First-principles data

Ho$_2$Cr$_2$O$_7$ (P1, triclinic) by r²SCAN+U (remark: 4f levels left out) => calculated band gap 0.8 eV
LiSc$_2$O$_3$ (Cmmm, orthorhombic) by DFT (r2SCAN) => formation energy -3.2 eV per atom
MnSn3 (P-1) by PBEsol+DMFT at 600 K with a fixed double counting, paramagnetic => paramagnet's gap by DMFT 0.0 eV, largest instantaneous local moment along one axis by DMFT 3.40 μB, lasting local moment by DMFT 3.18 μB
BiSbSe$_4$ (Cm, monoclinic) by r²SCAN+rVV10 => volume 28 Å³ per atom
Ni$_2$TiSiO$_6$ (Pm, monoclinic) by r²SCAN+U => density 4.65 g/cm³, energy above competing phases 26 meV/atom
TlInO$_2$(OH)$_2$ (Pm, monoclinic) by G0W0 with spin-orbit coupling => calculated band gap 2.4 eV
PdCrSe3 (P2/m) by HSE06+D3 (remark: the magnetic order is undecided) => magnetic moment 0.6 μB per atom
Sc4CS5 (P-1) by DFT (r2SCAN) => volume 20 Å³ per atom
GdBi$_3$O$_6$ (P2/c, monoclinic) by r²SCAN+rVV10 => largest atomic moment 6.88 μB, magnetisation 0.00 T, lead of parallel spins over the best other order -1 meV per magnetic atom
Zn$_3$O(Se$_2$)(TeO$_3$) (P2$_1$3, cubic) by r²SCAN+rVV10 => formation energy -1.0 eV per atom
GeNb$_4$Te$_8$ (Imm2, orthorhombic), (110) surface plane by DFT (r2SCAN) => work function 4.8 eV
ZnAu$_2$GeS$_4$ (I$\bar{4}$, tetragonal) by hybrid DFT (HSE06) => calculated least direct gap 2.38 eV